Computed values

## bare bixbyite In2O3(111), surface In atom (bonded to 5 O, and to F of the adsorbate; 1.0 Å below the adsorbate-free surface's top heavy atom; one of 2 alike) beside intact adsorbed MoF6, coverage 0.56 per nm²
r²SCAN+rVV10 results
remark: partly dissociated, with a bond stretched by over 18%; at best metastable, as a reacted form is lower; a bond of the surface opens
distance from In to its nearest bonded O neighbour: 2.10 Å
largest bond length d(In–O): 2.41 Å
d(In–F_ads): 2.12 Å